Simulation summary

| Crystal | Method | Remark | Result |
|---|---|---|---|
| fcc Ni(110) on a cubic GaSb(110) substrate | r²SCAN+rVV10 | this method failed a lab check: work of separation | W_sep 2.95 J/m2 |
| rutile-type CoF2(101) on a trigonal CaMg2Bi2(0001) substrate, fit 2 | r²SCAN+rVV10 | - | W_sep 0.865 J/m2; closest atomic contact across the interface 1.93 Å; interfacial dipole 0.634 eV |